Simulation summary

At the HSE06 hybrid DFT level, Ca2SbBr in R-3m (on the lattice of Sr2SbBr) shows a calculated smallest direct gap of 1.751 eV. At the HSE06+D3(BJ) level, InGaTe2 in #156 (-2.4% (0001) biaxial strain) shows a calculated smallest direct gap of 1.486 eV, an energy relative to the unstrained cell of 9.871 meV/atom and a mean in-plane stress, positive in tension of -2.198 GPa.